| compound | system | theory | scissile Mo–H bond distance [angstrom] | Mayer bond order of the reaction's scissile Mo–H bond | distance between the N and H atoms that become bonded in the reaction [angstrom] | Mayer bond order (MBO) of the N–H bond created during the reaction |
|---|---|---|---|---|---|---|
| reactant complex of the gas-phase abstraction MoHCp(CO)3 + NH2 → MoCp(CO)3 + NH3 | doublet state | ωB97X-D3(BJ) | 1.70 | 0.71 | 3.05 | 0.00 |